- TiMoWAl (P4mm): DFT-PBEsol electron-phonon resistivity at 300 K 27 μΩ cm
- GaAgTi (Amm2): DFT-PBEsol electron-phonon resistivity at 300 K 39 μΩ cm
- AlGaPdNi (F4̄3m): DFT-r2SCAN electron-phonon resistivity at 300 K 11 μΩ cm
- BaAgSi3 (I4mm): DFT-PBEsol electron-phonon resistivity at 300 K 17 μΩ cm
- Hf₃BN (R3m): DFT-PBEsol electron-phonon resistivity at 300 K 42 μΩ cm
- Ga₃AuSr (I4mm), on the lattice of SrNiGa3: DFT-PBEsol electron-phonon resistivity at 300 K 14 μΩ cm
- In3NAsSb (P3m1), +0.5% uniaxial strain along [1-100]: DFT-PBEsol (remark: doubtful) electron-phonon resistivity at 300 K 112 μΩ cm
- Al₄CuPtY₂ (Amm2): DFT-r2SCAN electron-phonon resistivity at 300 K 22 μΩ cm
- NbTiBa₂O₆ (Fm3̄m), at 6 GPa: DFT-r2SCAN electron-phonon resistivity at 300 K 15 μΩ cm
- Mo₂ZrN₃ (P6̄m2): DFT-r2SCAN (remark: doubtful) electron-phonon resistivity at 300 K 63 μΩ cm
- V₂H (C222), on the lattice of Ta2H: DFT-PBEsol electron-phonon resistivity at 300 K 63 μΩ cm
- AgV₃ (Cmmm): DFT-PBEsol electron-phonon resistivity at 300 K 36 μΩ cm
- Al₂LaB₂ (P3̄m1), on the lattice of LaAl2C2: DFT-PBEsol electron-phonon resistivity at 300 K 17 μΩ cm
- Ti₄AsInN₂ (P6̄m2), on the lattice of Ti4AuInN2: DFT-r2SCAN electron-phonon resistivity at 300 K 73 μΩ cm
- Cu₂Ni₆C (Fm3̄m), on the lattice of Ni6Zn2C: DFT-PBEsol electron-phonon resistivity at 300 K 8 μΩ cm
- W₂Ti₂CN (Imm2): DFT-r2SCAN electron-phonon resistivity at 300 K 51 μΩ cm
- RuHf₂ (I4/mmm), on the lattice of Ti2Ru: DFT-PBEsol electron-phonon resistivity at 300 K 9 μΩ cm
- TaYC₂ (R3̄m): DFT-r2SCAN electron-phonon resistivity at 300 K 40 μΩ cm
- InAg3 (Pmmm): DFT-PBEsol electron-phonon resistivity at 300 K 5 μΩ cm
- cubic perovskite NbBaO₃: DFT-r2SCAN electron-phonon resistivity at 300 K 10 μΩ cm
- WRu2Ir (P4/mmm): DFT-PBEsol electron-phonon resistivity at 300 K 10 μΩ cm
- Al₃PdCa₂ (R3̄m): DFT-r2SCAN electron-phonon resistivity at 300 K 15 μΩ cm
- ZrAl2Ga (P4/mmm): DFT-PBEsol electron-phonon resistivity at 300 K 12 μΩ cm
- Zn₆ZrMg₂ (P6/mmm): DFT-PBEsol electron-phonon resistivity at 300 K 24 μΩ cm
- InHf₂C MAX phase: DFT-PBEsol electron-phonon resistivity at 300 K 12 μΩ cm [expt.: resistivity = 19 μΩ cm (300 K)]
- VNb₂TiN₄ (Pmm2): DFT-r2SCAN electron-phonon resistivity at 300 K 39 μΩ cm
- LaN2 (C2/c): DFT-PBEsol electron-phonon resistivity at 300 K 20 μΩ cm
- W₂TaNbSi₂ (Fmm2), on the lattice of HfTaW2Si2: DFT-PBEsol electron-phonon resistivity at 300 K 56 μΩ cm
- VNbCSn (P3̄m1): DFT-r2SCAN electron-phonon resistivity at 300 K 26 μΩ cm
- NbTaHfC₃ (P3m1), +2.4% biaxial strain in the (11-20) plane: DFT-PBEsol electron-phonon resistivity at 300 K 24 μΩ cm
- trigonal BaSi₂, -1.6% uniaxial strain along [11-20]: DFT-PBEsol electron-phonon resistivity at 300 K 27 μΩ cm
- CuRh₂V (Ama2), on the lattice of VRh2Pt: DFT-PBEsol electron-phonon resistivity at 300 K 64 μΩ cm